Simulation summary

Task: estimate the GGA-PBE result for BaBPF10 (P-62m, no. 189) ((0001) biaxial strain, ε = +1%) (remark: doubtful).
Answer: direction-averaged hole mass m_h (harmonic mean) 7.835 m_e

Q: What does GGA-PBEsol give for MgZnO2 (Cm, no. 8) ((100) biaxial strain, ε = +2%)?
A: The direction-averaged hole mass m_h (harmonic mean) is 0.944 m_e, the strain energy E_s is 5.249 meV per atom and the average in-plane stress (σ_xx + σ_yy)/2 (tensile > 0) is 3.406 GPa.

Task: estimate the r2SCAN meta-GGA result for BaCaTi2O6 (R3m).
Answer: direction-averaged hole mass m_h (harmonic mean) 1.294 m_e

Q: What does RPBE give for rhombohedral BiAlO3?
A: The direction-averaged hole mass m_h (harmonic mean) is 1.619 m_e.

Q: What does vdW-DF-cx give for In2ClI (Amm2, no. 38)?
A: The direction-averaged hole mass m_h (harmonic mean) is 0.333 m_e.

Q: What does DFT-LDA give for PZT 60/40 (Pb5Zr3Ti2O15) (R3m, no. 160) ((0001) biaxial strain, ε = -1.2%)?
A: The direction-averaged hole mass m_h (harmonic mean) is 0.721 m_e.

Task: estimate the GGA-PBE result for a sheet of WMoS4 (uniaxial ε = +1.5% along the shortest lattice translation).
Answer: direction-averaged hole mass m_h (harmonic mean) 2.565 m_e, strain energy E_s 2.446 meV per atom and σ_2D (uniaxial, tensile positive) 1.850 N/m

Task: estimate the DFT-LDA result for CaFCl (P4/nmm, no. 129) ((001) biaxial strain, ε = +1.5%) (remark: doubtful).
Answer: direction-averaged hole mass m_h (harmonic mean) 1.359 m_e

Task: estimate the revPBE+D3(BJ) result for GaAlN2 (P3m1, no. 156).
Answer: direction-averaged hole mass m_h (harmonic mean) 0.687 m_e

Q: What does GGA-PBEsol give for InAlP2 (P-4m2, no. 115)?
A: The direction-averaged hole mass m_h (harmonic mean) is 0.246 m_e.

Q: What does r2SCAN meta-GGA give for a sheet of Al4Se3S (remark: doubtful)?
A: The direction-averaged hole mass m_h (harmonic mean) is 2.710 m_e.

Q: What does GGA-PBEsol give for HfZrGe2O8 (I-4, no. 82) (under biaxial strain of +1.5% in the (001) plane, other dimensions fixed) (remark: doubtful)?
A: The direction-averaged hole mass m_h (harmonic mean) is 5.036 m_e.

Q: What does GGA-PBEsol give for RuGa3 (P4_2/mnm, no. 136)?
A: The direction-averaged hole mass m_h (harmonic mean) is 0.265 m_e.

Task: estimate the DFT-LDA result for Hf2S3Se (P3m1, no. 156) (+1.12% shear, axes [0001] and [11-20]).
Answer: direction-averaged hole mass m_h (harmonic mean) 0.280 m_e

Q: What does DFT-LDA give for GeSi3 (Cm) (+1.5% uniaxial strain along [100], other dimensions held)?
A: The direction-averaged hole mass m_h (harmonic mean) is 0.174 m_e.

Q: What does BLYP give for a sheet of In3GaTe4 (+4.5% in-plane biaxial strain) (remark: doubtful)?
A: The direction-averaged hole mass m_h (harmonic mean) is 1.103 m_e.

Q: What does rev-vdW-DF2 give for WMoTe4 (C2/m) (-0.75% uniaxial strain along [010]) (remark: doubtful)?
A: The direction-averaged hole mass m_h (harmonic mean) is 0.604 m_e.

Q: What does GGA-PBE give for SnGe2SiO8 (Cmm2, no. 35) ((001) biaxial strain, ε = +1%)?
A: The direction-averaged hole mass m_h (harmonic mean) is 1.444 m_e, the strain energy E_s is 1.682 meV per atom and the average in-plane stress (σ_xx + σ_yy)/2 (tensile > 0) is 3.059 GPa.

Q: What does r2SCAN meta-GGA give for WMoO6 (P4cc) (-2.25% biaxial strain in the (001) plane)?
A: The direction-averaged hole mass m_h (harmonic mean) is 1.044 m_e, the strain energy E_s is 9.327 meV per atom and the average in-plane stress (σ_xx + σ_yy)/2 (tensile > 0) is -4.902 GPa.

Q: What does GGA-PBEsol give for BaPbZr2O6 (Pmm2, no. 25) (remark: doubtful)?
A: The direction-averaged hole mass m_h (harmonic mean) is 1.717 m_e.

Q: What does DFT-LDA give for Li2TiMoO6 (R-3, no. 148) (remark: doubtful)?
A: The direction-averaged hole mass m_h (harmonic mean) is 1.694 m_e.

Q: What does GGA-PBEsol give for Ga4Al4As7Sb (Pm, no. 6) (uniaxial [001] strain of -3%, laterally clamped)?
A: The direction-averaged hole mass m_h (harmonic mean) is 0.158 m_e, the strain energy E_s is 9.387 meV per atom and the axial stress under uniaxial loading (tensile positive) is -4.233 GPa.

Q: What does optB88-vdW give for a sheet of Sc2SeTe2 (uniaxial strain of +3% in the sheet plane, transverse to the shortest primitive vector)?
A: The direction-averaged hole mass m_h (harmonic mean) is 0.194 m_e, the strain energy E_s is 5.999 meV per atom and the σ_2D (uniaxial, tensile positive) is 2.217 N/m.

Task: estimate the GGA-PBE result for Mg2Cd4S5Se (P3m1, no. 156).
Answer: direction-averaged hole mass m_h (harmonic mean) 0.491 m_e